{"compound": "superlattice of alternating (001) layers of anatase TiO2 and GeO2", "system": "2/1 cation-plane stacking, zero stress, C2/c, ideal anatase axes a ≤ b", "method": "PBEsol on r2SCAN+rVV10 geometries", "remark": "this method missed its lab check", "a-axis high-frequency permittivity ε∞": 5.82, "electronic dielectric constant ε∞ along b": 5.82, "cc component of the high-frequency dielectric tensor ε∞": 5.64}
{"compound": "superlattice of alternating (100) layers of anatase TiO2 and HfO2", "system": "3+1 cation planes per period, unconstrained cell, P21/m, ideal anatase parent axes", "method": "DFT-LDA", "remark": "the same calculation in PBEsol on the r2SCAN+rVV10 structure missed its lab check", "a-axis high-frequency permittivity ε∞": 6.22, "electronic dielectric constant ε∞ along b": 6.06, "cc component of the high-frequency dielectric tensor ε∞": 5.64}
{"compound": "La/Sc co-substituted Sr5Ti4O13 (Ruddlesden-Popper phase, 2 La replacing Sr and 2 Sc replacing Ti in 2 f.u.)", "system": "lowest-energy ordering found, stress-free, space group P-1, RP reference cell with a ≤ b", "method": "GGA-PBEsol", "remark": "the same calculation in PBEsol on the r2SCAN+rVV10 structure missed its lab check", "a-axis high-frequency permittivity ε∞": 5.45, "electronic dielectric constant ε∞ along b": 5.45, "cc component of the high-frequency dielectric tensor ε∞": 5.33}
{"compound": "rutile-structured TiO2 with 1 yttrium substituted for titanium and 1 interstitially incorporated lithium per 16 formula units", "system": "most stable of the configurations tested, unstressed P1 structure, axes as in ideal rutile with a ≤ b", "method": "DFT-LDA", "remark": "the same calculation in PBEsol on the r2SCAN+rVV10 structure missed its lab check; the rutile cell can't hold a distortion that may lower it", "a-axis high-frequency permittivity ε∞": 6.86, "electronic dielectric constant ε∞ along b": 6.88, "cc component of the high-frequency dielectric tensor ε∞": 8.09}
{"compound": "anatase TiO2 with 1 Y for Ti and 1 V for Ti in 16 formula units", "system": "lowest arrangement found, stress-free, space group P1, the ideal anatase cell's axes a ≤ b", "method": "PBEsol on r2SCAN+rVV10 geometries", "remark": "this method missed its lab check", "a-axis high-frequency permittivity ε∞": 6.42, "electronic dielectric constant ε∞ along b": 6.56, "cc component of the high-frequency dielectric tensor ε∞": 6.06}
{"compound": "BaTiO3/BaZrO3 superlattice (perovskite structure, (001) orientation)", "system": "3/1 superlattice, fully relaxed, space group Pmc2₁, pseudocubic axes with a ≤ b", "method": "GGA-PBEsol", "remark": "the same calculation in PBEsol on the r2SCAN+rVV10 structure missed its lab check", "a-axis high-frequency permittivity ε∞": 5.37, "electronic dielectric constant ε∞ along b": 5.37, "cc component of the high-frequency dielectric tensor ε∞": 5.77}
{"compound": "LaLuO3 perovskite", "system": "coherently strained (111) film, biaxial ε∥ = +2%, P21/c symmetry, referred to pseudocubic axes with c ≥ b ≥ a", "method": "GGA-PBEsol", "remark": "the same calculation in PBEsol on the r2SCAN+rVV10 structure missed its lab check", "a-axis high-frequency permittivity ε∞": 4.70, "electronic dielectric constant ε∞ along b": 4.70, "cc component of the high-frequency dielectric tensor ε∞": 4.49}
{"compound": "rocksalt MgO with 2 substitutional B_Mg and 1 V_Mg per 16 f.u.", "system": "lowest arrangement found, stress-free, space group Fmm2, pseudocubic axes a ≤ b ≤ c", "method": "GGA-PBEsol", "remark": "the same calculation in PBEsol on the r2SCAN+rVV10 structure missed its lab check", "a-axis high-frequency permittivity ε∞": 3.08, "electronic dielectric constant ε∞ along b": 3.08, "cc component of the high-frequency dielectric tensor ε∞": 3.11}